DFT results

r2SCAN+D3(BJ)-ATM run on Ga2AsSb in P3m1, (11-20) surface, 4.2 Å film finished: E_vac − E_VBM = 5.50 eV
PET-OMAD-S (machine-learned potential) run on Li₄ClF₃ in Pm3̄m (remark: doubtful: the cell and its end members may not have kept one structure) finished: ΔE_mix vs. Fm3̄m LiF and Fm3̄m LiCl = 159.8 meV/atom
DFT-PBE run on Pb2SnSeTe2 in P-3m1 finished: average volume per atom = 32.8 Å³ per atom
HSE03 run on Sb₂S₃ in C2/m, two-dimensional structure, thickness of 2 layers finished: E_vac − E_VBM = 6.20 eV
DFT (r2SCAN) run on (0001) Ir₃Pt surface in P6₃/mmc, 6.7-Å-thick slab finished: DOS near EF (about ±0.2 eV) = 1.536 states/eV per atom
DFT-PBE run on MoRu in P6̄m2, neutral vacancy on the molybdenum sublattice (V_Mo), biaxial ε∥ = +1.6% on (0001), 36 atoms/cell finished: DOS near EF (about ±0.4 eV) = 1.046 states/eV per atom
DFT (r2SCAN) run on (100) YScInN₃ surface in C2/m, 9.8-Å-thick slab (remark: doubtful: it includes the strain energy of another functional's geometry) finished: γ_surf = 2.36 J/m²
DFT-PBEsol run on GaBAsSb in R3m finished: ΔEf = 0.07 eV atom⁻¹
PBE+D3(BJ) run on (0001) corundum-type Ga₂O₃ surface, 4.5-Å-thick slab finished: E_vac − E_VBM = 6.19 eV
DFT-PBEsol run on Ti₂Mo₂CN in I4̄m2, boron-for-nitrogen substitution (B_N), substituted fraction x = 1/5 finished: DOS near EF (about ±0.4 eV) = 0.656 states/eV per atom
DFT-PBEsol run on Li6Cl4IBr in Cmmm finished: bulk elastic modulus = 31 GPa
PET-OMAD-S+D3(BJ) (machine-learned potential) run on Cd₆SeS₅ in Cm finished: ΔEf = -0.63 eV atom⁻¹
DFT (r2SCAN) run on CoPtSi2 in Pmc21 finished: DOS near EF (about ±0.2 eV) = 0.195 states/eV per atom
DFT-PBEsol run on Y2LuScO6 in R3 finished: ΔEf = -3.57 eV atom⁻¹
DFT-PBEsol run on (100) Pb₆S₃Se₂Te surface in C2/m, 12.8-Å-thick slab finished: E_vac − E_VBM = 4.53 eV
DFT-PBE run on GeSi3 in P21/m, (010) surface, 5.8 Å film, hydrogen-capped finished: surface energy referenced to the bulk and molecular H₂ = 0.187 J/m²